DFT results

formula & system & theory & remark & result \\
\hline
bare Cu(111) facet & reaction NMe2* + H* → HNMe2 (ligand's removal by adsorbed hydrogen; following HNMe2 → NMe2* + H*), 0.88 nm² surface cell & r2SCAN+rVV10 & - & Bader charge of the reacting N atom at the transition state -1.01 e; Bader charge of the reacting H atom at the transition state -0.10 e \\
clean C(100)-(2×1) diamond with symmetric dimers & etch step NF3(g) → F (on 1 C) + NF2 (near the surface, with no covalent bond to it) (NF3 breaking its N-F bond), 1.01 nm² surface cell & r2SCAN+rVV10 & r2SCAN+rVV10's magnetism here may be an artefact; charges from the smooth valence density & Bader charge of the reacting N atom at the transition state 0.81 e; Bader charge of the reacting F atom at the transition state -0.40 e \\
AlN(10-10), otherwise clean & reaction GaCl2* → GaCl* + Cl* (decomposition of an adsorbed fragment; the group's Cl moves to a surface Al atom that is three or more bonds from its site, and its Ga atom bonds to a surface N atom that is two bonds from its site) at two bonded surface atoms (Al-H and N-GaCl2), 1.23 nm² supercell & r2SCAN+rVV10 & the surface rearranged as it relaxed; charges from the smooth valence density & Bader charge of the reacting N atom at the transition state -2.20 e; Bader charge of the reacting Al atom at the transition state 2.36 e; Bader charge of the reacting Ga atom at the transition state 1.39 e; Bader charge of the reacting Cl atom at the transition state -0.84 e \\
(0001)-oriented β-Si3N4 covered by NH2 and NH species at respective areal densities of 6.0 and 6.0 per nm² & etch step (*N)2Si(OH)2 + HF(g) → (*N)SiF(OH)2 + *NH (HF breaking the Si-N back bond; once the site has reacted with 1 H2O; the site also has a dative bond to *NH2), 1.50 nm² surface cell & r2SCAN+rVV10 & charges from the smooth valence density & Bader charge of the reacting N atom at the transition state -2.17 e; Bader charge of the reacting Si atom at the transition state 3.13 e; Bader charge of the reacting F atom at the transition state -0.79 e; Bader charge of the reacting H atom at the transition state 0.61 e \\